First-principles data

Crystal & Theory & Refractive index n$_{a}$ at 589 nm & Index of refraction for b-polarized light (589 nm) & n$_{c}$(589 nm) \\
\hline
mullite-type LaMn$_{2}$O$_{5}$ & r²SCAN+U shifted to the HSE06 gap & 2.23 & 2.41 & 2.41 \\